First-principles data

HSE06 predicts that S substituting for O (next to 2 Al) in Sr3Al2O6 in I4/mmm (1 in 24) has a calculated largest energy gap near the Fermi level of 2.888 eV and a calculated HOMO-LUMO gap of 2.888 eV. Measurements on undoped Sr3Al2O6 (Pa-3) find a band gap of 6.3 eV. r2SCAN+SOC predicts that Al2WO6 in P-31m has a calculated largest energy gap near the Fermi level of 2.647 eV and a calculated HOMO-LUMO gap of 2.647 eV.